Calculated properties

rev-vdW-DF2//r²SCAN+rVV10 predicts that AlHMe2 adsorbed on α-quartz SiO2(0001) with 9.7 geminal silanols per nm² (undissociated, 0.70 molecules/nm²) (remark: the same calculation in r2SCAN+rVV10 missed its lab check; counts from the monomer, though the vapour can be largely dimers) has an E_ads (negative for stable adsorption) of -1.07 eV. HSE06-D3//r²SCAN+rVV10 predicts that AlMe3 adsorbed on Si(111), with one CH3 on each top Si atom (coverage 0.87 per nm², intact) (remark: not checked against measurements; counts from the monomer, though the vapour can be largely dimers) has an E_ads (negative for stable adsorption) of -0.49 eV. rev-vdW-DF2//r²SCAN+rVV10 gives AsEt3 adsorbed on hydroxylated α-Al2O3(0001), with 15.3 bridging OH per nm² (undissociated, 0.73 molecules/nm²) (remark: not checked against measurements) an E_ads (negative for stable adsorption) of -0.64 eV. rev-vdW-DF2//r²SCAN+rVV10 predicts that O₂ on the fluorinated (001) surface of monoclinic HfO₂ carrying 7.6 bridging F atoms per nm² (undissociated, 0.95 molecules/nm²) (remark: not checked against measurements; one of several forms of this termination; the surface is metastable, as it has a lower form) has an E_ads (negative for stable adsorption) of -0.19 eV. rev-vdW-DF2 gives MoBr₄(ads) on N-precovered Mo(110) with an N areal density of 8.0 × 10^14 cm⁻² (A = 1.12 nm²) (remark: this method missed its lab check on clean surfaces; the layer rearranges into a higher form than its reference, and a lower one may exist; an adsorbed state may be short-lived; it may split as it lands) an adsorption energy (negative values indicate binding) of -3.57 eV and a weakening of adsorption relative to the clean surface (positive if weaker) of 2.81 eV.